With r²SCAN, we obtain for tetragonal MgHfZr2N4 (space group P42/mmc, #131) a bulk modulus of 249 GPa.
With r²SCAN+rVV10, we obtain for orthorhombic BaCdHfTe4 (space group Ama2, #40) a bulk modulus of 24 GPa.
Calculations on orthorhombic Ba2(O2)2·H2O (space group Fmm2, #42) with r²SCAN yield a bulk modulus of 45 GPa.
Calculations on Al3Ti8N7 (space group R-3m) with r²SCAN yield a bulk modulus of 218 GPa.
Calculations on monoclinic In2Ga3AlAs6 (space group Pc, #7) with r²SCAN+rVV10 yield a bulk modulus of 70 GPa.
With r²SCAN+rVV10, we obtain for LiMg2InO4 (space group I4/mmm) a bulk modulus of 151 GPa.
Calculations on trigonal SrMgTe2 (space group P3m1, #156) with r²SCAN+rVV10 yield a bulk modulus of 33 GPa.
With r²SCAN, we obtain for NaSc3Ga4Zr2N10 (space group R3m) a bulk modulus of 169 GPa.